First-principles data

compound & system & theory & remark & mean initial-state ΔE$_{B}$(O 1s) relative to the same atoms with no defect [eV] \\
\hline
amorphous In-Ga-Zn-O (In:Ga:Zn = 2:1:1) & 11 O atoms (those within 4 Å of the defect) at an O vacancy (charge 0; the missing O was bonded to 3 In; nearest metals In at 1.7 Å, In at 1.9 Å, In at 2.3 Å, In at 3.1 Å and Ga at 3.3 Å) & r2SCAN & not checked against measurements; a learned potential made the glass & 0.07 \\
amorphous InGaZnO4 of low density (4.75 g/cm³) & 11 O atoms (those within 4 Å of the defect) at an O vacancy (charge +2; the missing O was bonded to 1 In and 2 Ga; nearest metals In at 2.5 Å, Ga at 2.6 Å, Ga at 2.8 Å, Zn at 3.3 Å and Zn at 3.3 Å) & r2SCAN & not checked against measurements; a learned potential made the glass; without the cell's charged background, about 0.2 eV higher per unit of positive charge & 0.32 \\
non-crystalline In-Ga oxide of metal composition In:Ga = 1:1 & 13 non-hydroxyl O atoms (those within 4 Å of the defect) at interstitial H (charge +1; as a hydroxyl; nearest metals In at 2.7 Å, In at 2.7 Å, In at 2.7 Å, Ga at 3.0 Å and In at 3.3 Å) & r2SCAN & not checked against measurements; a learned potential made the glass; without the cell's charged background, about 0.2 eV higher per unit of positive charge & -0.02 \\
amorphous In-Ga oxide (In:Ga = 3:1) & 11 O atoms (those within 4 Å of the defect) at interstitial H (charge -1; as H on metal; nearest metals In at 1.8 Å, In at 2.0 Å, Ga at 2.4 Å, In at 2.9 Å and In at 3.5 Å) & r2SCAN & not checked against measurements; a learned potential made the glass; usually not the lowest form at this charge; includes a lasting rearrangement of the glass; without the cell's charged background, about 0.2 eV higher per unit of positive charge & -0.05 \\
amorphous In-Ga-Zn-O (In:Ga:Zn = 4:2:3) & 23 non-hydroxyl O atoms (those within 4 Å of the defect) at an O vacancy holding two H (charge +2; as one H on metal and a hydroxyl; the missing O was bonded to 3 In and 1 Zn; nearest metals In at 2.0 Å, Zn at 2.1 Å, In at 2.3 Å, In at 2.7 Å and Ga at 3.1 Å) & r2SCAN & not checked against measurements; a learned potential made the glass; without the cell's charged background, about 0.2 eV higher per unit of positive charge & 0.22 \\
amorphous In-Ga-Zn-O (In:Ga:Zn = 2:2:1) & 12 non-hydroxyl O atoms (those within 4 Å of the defect) at interstitial H (charge +1; as a hydroxyl; nearest metals Zn at 2.4 Å, Zn at 2.6 Å, In at 2.7 Å, In at 2.7 Å and In at 2.8 Å) & r2SCAN & not checked against measurements; a learned potential made the glass; without the cell's charged background, about 0.2 eV higher per unit of positive charge & 0.11 \\
amorphous In-Ga-Zn-O (In:Ga:Zn = 1:1:2) & 12 O atoms (those within 4 Å of the defect) at an O vacancy holding one H (charge +1; as H on metal; the missing O was bonded to 3 In and 1 Zn; nearest metals Zn at 1.9 Å, In at 2.2 Å, In at 2.3 Å, In at 2.7 Å and Zn at 3.6 Å) & r2SCAN & not checked against measurements; a learned potential made the glass; includes a lasting rearrangement of the glass; without the cell's charged background, about 0.2 eV higher per unit of positive charge & 0.06 \\